First-principles data

According to r2SCAN+U and HSE06, ScV2O6 (Cm) has a strongest infrared line wavenumber of 488 1/cm, an integrated molar absorption coefficient of the strongest IR band of 3546 km/mol, a ΣI_IR of 14076 km/mol and a highest polar LO phonon frequency of 974 1/cm.

At the r2SCAN meta-GGA level, Ba2FO3Sc (No. 107) shows a strongest infrared line wavenumber of 306 1/cm, an integrated molar absorption coefficient of the strongest IR band of 1931 km/mol, a ΣI_IR of 5153 km/mol and a highest polar LO phonon frequency of 601 1/cm.

At the r2SCAN meta-GGA level, GaO3Sc (No. 185) shows a strongest infrared line wavenumber of 335 1/cm, an integrated molar absorption coefficient of the strongest IR band of 1146 km/mol, a ΣI_IR of 4207 km/mol and a highest polar LO phonon frequency of 734 1/cm.

At the r2SCAN meta-GGA level, Ca2MgO3 (No. 164) shows a strongest infrared line wavenumber of 297 1/cm, an integrated molar absorption coefficient of the strongest IR band of 2087 km/mol, a ΣI_IR of 4092 km/mol and a highest polar LO phonon frequency of 613 1/cm.

According to r2SCAN+rVV10 and HSE06, GdKS2 (No. 166) has a strongest infrared line wavenumber of 182 1/cm, an integrated molar absorption coefficient of the strongest IR band of 1127 km/mol, a ΣI_IR of 1423 km/mol and a highest polar LO phonon frequency of 302 1/cm.

According to r2SCAN+U and HSE06, CrGaO4Zn (No. 74) has a strongest infrared line wavenumber of 480 1/cm, an integrated molar absorption coefficient of the strongest IR band of 743 km/mol, a ΣI_IR of 4337 km/mol and a highest polar LO phonon frequency of 708 1/cm.

According to r2SCAN+U and HSE06, Mn(BF4)2 (Pnma) has a strongest infrared line wavenumber of 1035 1/cm, an integrated molar absorption coefficient of the strongest IR band of 784 km/mol, a ΣI_IR of 5097 km/mol and a highest polar LO phonon frequency of 1245 1/cm.

According to r2SCAN meta-GGA, AsOSrZn (No. 164) has a strongest infrared line wavenumber of 349 1/cm, an integrated molar absorption coefficient of the strongest IR band of 999 km/mol, a ΣI_IR of 2057 km/mol and a highest polar LO phonon frequency of 491 1/cm.

At the r2SCAN+U+rVV10 and HSE06 level, FeC4O4·2H2O (No. 148) shows a strongest infrared line wavenumber of 1551 1/cm, an integrated molar absorption coefficient of the strongest IR band of 4288 km/mol, a ΣI_IR of 15684 km/mol and a highest polar LO phonon frequency of 3419 1/cm.

According to r2SCAN meta-GGA, Al5P3S3 (No. 25) has a strongest infrared line wavenumber of 448 1/cm, an integrated molar absorption coefficient of the strongest IR band of 1098 km/mol, a ΣI_IR of 5518 km/mol and a highest polar LO phonon frequency of 555 1/cm.

According to r2SCAN meta-GGA, GaLiO8W2 (No. 13) has a strongest infrared line wavenumber of 260 1/cm, an integrated molar absorption coefficient of the strongest IR band of 1428 km/mol, a ΣI_IR of 11589 km/mol and a highest polar LO phonon frequency of 989 1/cm.

At the r2SCAN+rVV10 and r2SCAN level, MoSe4W (No. 35) shows a strongest infrared line wavenumber of 287 1/cm, an integrated molar absorption coefficient of the strongest IR band of 44.2 km/mol, a ΣI_IR of 128 km/mol and a highest polar LO phonon frequency of 343 1/cm.

At the r2SCAN+rVV10 and HSE06 level, MnN4H8Cl2 (C2/m) shows a strongest infrared line wavenumber of 3458 1/cm, an integrated molar absorption coefficient of the strongest IR band of 706 km/mol, a ΣI_IR of 3719 km/mol and a highest polar LO phonon frequency of 3471 1/cm.

At the r2SCAN+U and HSE06 level, HfMgO6V2 (No. 1) shows a strongest infrared line wavenumber of 449 1/cm, an integrated molar absorption coefficient of the strongest IR band of 1368 km/mol, a ΣI_IR of 9590 km/mol and a highest polar LO phonon frequency of 764 1/cm.

According to r2SCAN and HSE06, CuO8P2Sr2 (No. 12) has a strongest infrared line wavenumber of 937 1/cm, an integrated molar absorption coefficient of the strongest IR band of 2165 km/mol, a ΣI_IR of 7259 km/mol and a highest polar LO phonon frequency of 1170 1/cm.

At the r2SCAN+U and HSE06 level, FeO5SbSr (No. 15) shows a strongest infrared line wavenumber of 662 1/cm, an integrated molar absorption coefficient of the strongest IR band of 1022 km/mol, a ΣI_IR of 6066 km/mol and a highest polar LO phonon frequency of 812 1/cm.

At the r2SCAN+U and HSE06 level, CoF9Ga2 (No. 12) shows a strongest infrared line wavenumber of 569 1/cm, an integrated molar absorption coefficient of the strongest IR band of 957 km/mol, a ΣI_IR of 4279 km/mol and a highest polar LO phonon frequency of 707 1/cm.

At the r2SCAN meta-GGA level, CuLu3O6 (No. 2) shows a strongest infrared line wavenumber of 334 1/cm, an integrated molar absorption coefficient of the strongest IR band of 1431 km/mol, a ΣI_IR of 6791 km/mol and a highest polar LO phonon frequency of 663 1/cm.

According to r2SCAN meta-GGA, DyP5 (P21/m) has a strongest infrared line wavenumber of 478 1/cm, an integrated molar absorption coefficient of the strongest IR band of 189 km/mol, a ΣI_IR of 666 km/mol and a highest polar LO phonon frequency of 485 1/cm.

According to r2SCAN meta-GGA, LuO3Sc (No. 185) has a strongest infrared line wavenumber of 288 1/cm, an integrated molar absorption coefficient of the strongest IR band of 812 km/mol, a ΣI_IR of 4568 km/mol and a highest polar LO phonon frequency of 709 1/cm.

At the r2SCAN meta-GGA level, Cs2I6O18Sn (No. 148) shows a strongest infrared line wavenumber of 707 1/cm, an integrated molar absorption coefficient of the strongest IR band of 6539 km/mol, a ΣI_IR of 16227 km/mol and a highest polar LO phonon frequency of 838 1/cm.

At the r2SCAN meta-GGA level, Y3GaO6 (Cmc21) shows a strongest infrared line wavenumber of 325 1/cm, an integrated molar absorption coefficient of the strongest IR band of 1480 km/mol, a ΣI_IR of 7609 km/mol and a highest polar LO phonon frequency of 693 1/cm.

At the r2SCAN+rVV10 and r2SCAN level, Ca5SSe4 (No. 71) shows a strongest infrared line wavenumber of 197 1/cm, an integrated molar absorption coefficient of the strongest IR band of 900 km/mol, a ΣI_IR of 3304 km/mol and a highest polar LO phonon frequency of 302 1/cm.

According to PBEsol+U, spinel Cr2MnO4 has a strongest infrared line wavenumber of 464 1/cm, an integrated molar absorption coefficient of the strongest IR band of 2960 km/mol, a ΣI_IR of 4584 km/mol and a highest polar LO phonon frequency of 675 1/cm.